Calculated properties

hybrid DFT (HSE06) gives VRb2O3 in Cmce a computed Eg of 2.76 eV.
DFT (r2SCAN) predicts that TiYSbO6 in P-31c has an area-weighted mean surface energy from the Wulff construction of 1.08 J m⁻², a Wulff area ratio A_{hkl}/A_total for the dominant form of 87 %, a flatness of the Wulff construction of 1.16, a degree of elongation of the equilibrium particle shape of 1, a sphericity of the equilibrium crystal shape of 0.911 and a formation energy at a particle size of 5 nm of -2.733 eV/atom.